Simulation summary

[scalar-relativistic LDA] isolated neutral Mg–Kr atom pair, lowest electronic state found, relative to the separated-atom limit (remark: not checked against measurements): pair interaction energy at an interatomic distance of 1.1 Å = 60.77 eV, pair interaction energy at an interatomic distance of 1.2 Å = 43.12 eV, pair interaction energy at an interatomic distance of 1.3 Å = 30.44 eV, pair interaction energy at an interatomic distance of 1.4 Å = 21.35 eV, pair interaction energy at an interatomic distance of 1.5 Å = 14.94 eV, pair interaction energy at an interatomic distance of 1.6 Å = 10.46 eV
[scalar-relativistic r2SCAN] isolated neutral Rh–Ag atom pair, lowest electronic state found, relative to the separated-atom limit (remark: not checked against measurements): pair interaction energy at an interatomic distance of 2.4 Å = -1.712 eV